Computed values

Within r²SCAN+rVV10, R-3m Sr2NBr(0001) on P-1 Fe3Al2Si3(001) is found to have a work of separation W_sep of 0.571 J/m2, a shortest interfacial contact distance of 2.43 Å and an interface dipole (ID) of 0.0473 eV.

sulvanite-type Cu3VSe4(110) on top of hexagonal AlN(11-20) was studied in r²SCAN+rVV10 with HSE06 band edges, where its valence band lineup (film measured from the substrate) equals 1.40 eV and its conduction band lineup (film measured from the substrate) equals -2.55 eV.

Within r²SCAN+rVV10, the cubic PbS(110)/tetragonal CuGaSe2(101) interface is found to have a work of separation W_sep of 0.653 J/m2, a shortest interfacial contact distance of 2.28 Å and an interface dipole (ID) of -1.08 eV.

Within r²SCAN+rVV10 with HSE06 band edges, tetragonal SnO(001) on top of rock-salt MgO(100) is found to have a valence band lineup (film measured from the substrate) of 1.91 eV and a conduction band lineup (film measured from the substrate) of -4.54 eV.

the In0.125Al0.8125Ga0.0625As0.6875P0.3125/Al0.5625Ga0.4375As heterojunction, pseudomorphic on GaP0.875Sb0.125(001) was studied in HSE06 + spin-orbit coupling, where its conduction band lineup (second layer measured from the first layer) equals 0.217 eV, its valence band lineup (first layer measured from the second layer) equals -0.266 eV, its calculated energy gap of the first layer equals 1.79 eV and its calculated energy gap of the second layer equals 1.74 eV.

the Si0.4375Ge0.5625/Si0.96875Ge0.03125 heterojunction, pseudomorphic on Si(001) was studied in HSE06 + spin-orbit coupling, where its conduction band lineup (second layer measured from the first layer) equals -0.189 eV, its valence band lineup (first layer measured from the second layer) equals 0.556 eV, its calculated energy gap of the first layer equals 0.731 eV and its calculated energy gap of the second layer equals 1.10 eV.

Within r²SCAN+rVV10, Im-3m Na(110) on Fm-3m Cs2ZrCl6(110) is found to have a shortest interfacial contact distance of 2.80 Å and an interface dipole (ID) of -0.706 eV.

Fm-3m HfN(100) on I41/amd Mg2NF(001) was studied in r²SCAN+rVV10 (remark: this method failed a lab check: work of separation), where its work of separation W_sep equals 0.858 J/m2.

Within r²SCAN+rVV10, P-3m1 HfS2(0001) on F-43m BN(110) is found to have a work of separation W_sep of 0.298 J/m2, a shortest interfacial contact distance of 3.23 Å and an interface dipole (ID) of 0.0941 eV.

Within r²SCAN+rVV10, the α-Ti2Se(010)/fcc Ac(111) interface is found to have a work of separation W_sep of 2.03 J/m2 and a shortest interfacial contact distance of 3.03 Å.

the hexagonal K3Sb(0001)/cubic Si(110) interface, lattice match 3 was studied in r²SCAN+rVV10, where its work of separation W_sep equals 0.881 J/m2, its shortest interfacial contact distance equals 2.68 Å and its interface dipole (ID) equals -3.06 eV.

Within r²SCAN+rVV10, Immm Rb2PtS2(001) on R-3c Al2O3(11-23), fit 2 is found to have a work of separation W_sep of 0.869 J/m2, a shortest interfacial contact distance of 2.48 Å and an interface dipole (ID) of -3.04 eV.

Within r²SCAN+rVV10 with HSE06 band edges, wurtz-stannite Cu2HgSiS4(110) on top of hexagonal Ba4Ta2O9(10-12) is found to have a valence band lineup (film measured from the substrate) of 1.93 eV and a conduction band lineup (film measured from the substrate) of -2.03 eV.

Within r²SCAN+rVV10 with HSE06 band edges, orthorhombic AgCu2PS4(010) on top of monoclinic As2Te3(001) is found to have a valence band lineup (film measured from the substrate) of -0.950 eV and a conduction band lineup (film measured from the substrate) of 0.879 eV.

Within r²SCAN+rVV10, V5Se8 (C2/m, no. 12) is found to have a mass per unit volume of 5.69 g/cm³, an E_compound − E_competing phases of -18 meV/atom, a cohesive energy of 4.55 eV/atom and a DOS(EF) of 0.06 per eV per atom.

Within r²SCAN+rVV10, Fd-3m C(110) on F-43m AlSb(110) is found to have a shortest interfacial contact distance of 1.97 Å.

Ag2InGaTe4 (I-4, no. 82) was studied in r2SCAN, where its r2SCAN electronic dielectric constant equals 9.87.

Within r²SCAN+rVV10 with HSE06 band edges, monolayer Bi2Te2S stacked on monolayer SnS2 (remark: this method failed a lab check: barrier for holes) is found to have a valence band lineup (bottom layer measured from the top layer) of -1.65 eV.

Within r²SCAN+rVV10, the tetragonal HfSiS(001)/β-Mn-type Mo3Al2C(100) interface is found to have a work of separation W_sep of 1.66 J/m2, a shortest interfacial contact distance of 2.39 Å and a work function difference (film minus the substrate) of 0.317 eV.

C2/m Ni3Sn4(001) on Pm-3m Cu3Au(100) was studied in r²SCAN+rVV10, where its work of separation W_sep equals 2.60 J/m2, its shortest interfacial contact distance equals 2.34 Å and its work function difference (film minus the substrate) equals -0.123 eV.

Within r²SCAN+rVV10, I4/mmm In(101) on Pmmn Cu3Sn(100) is found to have a work of separation W_sep of 1.42 J/m2, a shortest interfacial contact distance of 2.70 Å and a work function difference (film minus the substrate) of -0.904 eV.

Sc10Pb4N3 (I4/mmm, no. 139) was studied in r2SCAN, where its formation energy equals -1.14 eV/atom.

Within r²SCAN+rVV10, the Ni(111)/1L GeSe junction (remark: the sheet didn't stay whole) is found to have a Wad (unrelaxed) of 1.97 J/m2, an interface distance d of 2.14 Å, a work function Φ of the contact of 4.97 eV and a vacuum-level shift ΔE_vac upon sheet adsorption of -0.526 eV.

the AlP0.5Sb0.5/AlSb heterojunction, pseudomorphic on InAs0.5P0.5(001) was studied in HSE06 + spin-orbit coupling, where its conduction band lineup (second layer measured from the first layer) equals 0.435 eV, its valence band lineup (first layer measured from the second layer) equals -0.446 eV, its calculated energy gap of the first layer equals 1.26 eV and its calculated energy gap of the second layer equals 1.25 eV.

P63/mmc MoTe2(0001) on Pa-3 MgSe2(110) was studied in r²SCAN+rVV10, where its work of separation W_sep equals 0.323 J/m2, its shortest interfacial contact distance equals 2.89 Å and its interface dipole (ID) equals -0.355 eV.

Within r²SCAN+rVV10, the tetragonal Dy2O2Te(103)/cubic Ge(110) interface is found to have a work of separation W_sep of 1.01 J/m2, a shortest interfacial contact distance of 1.98 Å and an interface dipole (ID) of -1.27 eV.

the orthorhombic Gd3GaO6(110)/cubic Y2O3(110) interface was studied in r²SCAN+rVV10, where its work of separation W_sep equals 1.77 J/m2, its shortest interfacial contact distance equals 1.93 Å and its interface dipole (ID) equals 0.372 eV.

Within r²SCAN+rVV10, the tetragonal FeNi(100)/monoclinic Zn3Mo2O9(001) interface is found to have a shortest interfacial contact distance of 1.95 Å and an interface dipole (ID) of -0.705 eV.

Within r²SCAN+rVV10 with HSE06 band edges, P42/mnm SnO2(110) on C2/m HgCdO2(100) is found to have a valence band lineup (film measured from the substrate) of -1.81 eV and a conduction band lineup (film measured from the substrate) of -0.808 eV.

Within HSE06 + spin-orbit coupling, the InAs0.375P0.625/Hg0.5Cd0.5Se heterojunction, pseudomorphic on GaSb(110) (remark: this method failed a lab check: barrier for electrons) is found to have a conduction band lineup (second layer measured from the first layer) of -0.307 eV.

Within r²SCAN+rVV10 with HSE06 band edges, the cubic TiIr3(100)/sodalite-type Ca4Al6O13(100) interface (remark: this method failed a lab check: a barrier's change between two metals on one substrate) is found to have an n-type SBH of 1.30 eV and a p-type SBH of 4.30 eV.

Within r²SCAN+rVV10, the tetragonal WB(001)/orthorhombic TiP2S6(110) interface (remark: this method failed a lab check: work of separation) is found to have a work of separation W_sep of 1.02 J/m2.